Calculated properties

ordered Mg0.5Zn0.5Te (P-4m2, #115) (-1.5% biaxial strain in the (001) plane) was studied in DFT-PBEsol, where its lowest optical phonon frequency at Γ (imaginary shown as negative) equals 37.41 cm^-1, its one-third of the trace of the high-frequency dielectric tensor equals 7.136, its zero-frequency electronic refractive index (directional average) equals 2.671 and its optical birefringence (extraordinary minus ordinary) equals -0.032.